DFT results

1. GaTe, ultrathin sheet, +0.75% biaxial strain in its plane: r2SCAN (remark: without LO-TO splitting) maximum zone-center phonon frequency (no LO-TO splitting) 284 cm-1
2. Al2NP (P-6m2): LDA (remark: without LO-TO splitting) maximum zone-center phonon frequency (no LO-TO splitting) 724 cm-1
3. Mo2SSe2Te (P3m1, No. 156), +2.25% shear strain between [11-20] and [0001]: PBE+D3(BJ) (remark: without LO-TO splitting) maximum zone-center phonon frequency (no LO-TO splitting) 424 cm-1
4. Bi2S3, ultrathin sheet: PBE (remark: without LO-TO splitting) maximum zone-center phonon frequency (no LO-TO splitting) 256 cm-1
5. ZrNiP (P-62m): SevenNet-l3i5 (machine-learned potential) (remark: without LO-TO splitting) maximum zone-center phonon frequency (no LO-TO splitting) 311 cm-1
6. TiMo2N3 (P-6m2): MACE-MPA-0 (machine-learned potential) (remark: without LO-TO splitting) maximum zone-center phonon frequency (no LO-TO splitting) 607 cm-1
7. AgCuCl2 (P3m1, No. 156), at 4 GPa: PBE (remark: without LO-TO splitting) maximum zone-center phonon frequency (no LO-TO splitting) 290 cm-1
8. PdCoPt3Ni3 (Pmm2, No. 25): PET-OMat-S (machine-learned potential) (remark: without LO-TO splitting) maximum zone-center phonon frequency (no LO-TO splitting) 239 cm-1